Simulation summary

crystal	space group	method	occupied Rh d-band center [eV]
Rh40Be19Si21	I4/m	r2SCAN	-4.12